Simulation summary

NiCoF6 (space group P21/c) | r2SCAN+U | density 4.15 g/cm³ | energy above competing phases 23 meV/atom